DFT results

wurtzite gallium nitride, substitutional zinc impurity at the gallium site next to a gallium vacancy defect, charge -1, spin 3/2, about C1 symmetry, nucleus: Ga with 4 N at 1.93 to 1.95 Å, 5.16 Å from the atom with the most spin by r²SCAN on HSE06 geometries (remark: the isotropic part lacks core polarization; in a test radical the isotropic part was over 25% off the all-electron value) → Fermi contact term for ⁶⁹Ga -34.5 MHz, Ga-69 dipolar hyperfine constant A_dip (A∥ = A_iso + 2A_dip) 1.01 MHz